DFT results

Crystal & System & Method & Remark & Result \\
\hline
α-cristobalite SiO$_2$(101) with 4.9 Q3 silanols (single Si-OH) per nm² & reaction O-SiPh(OMe)2* + H2O → O-Si(OH)(OMe)2* + C6H6 (co-reactant's ligand exchange; following O-H* + SiPh(OMe)3 → O-SiPh(OMe)2* + MeOH; the grafted Si is bonded to one O of the surface), slab model with a 1.63 nm² lateral cell & rev-vdW-DF2//r2SCAN+rVV10 & not checked against measurements & E$_{ads}$ of the unreacted molecule (negative = bound) -0.67 eV; reaction energy ΔE, separated reactants → separated products -0.78 eV; energy of reaction from isolated reactants to isolated products, at the best site identified -0.99 eV; E(adsorbed products) − E(separated reactants), before desorption -1.09 eV; energy of desorption of the gaseous product 0.31 eV \\
low-density a-InGaZnO$_4$ (ρ = 4.75 g/cm³) & Zn atom (neighbours O at 1.90, 1.98, 1.99 and 2.16 Å; nearest metal Ga at 2.83 Å), quenched structure 1, no defects & LAK ΔSCF on r2SCAN geometries & not checked against measurements; a learned potential made the glass & Zn 2p BE shift vs. mean Zn BE of the defect-free film -0.19 eV \\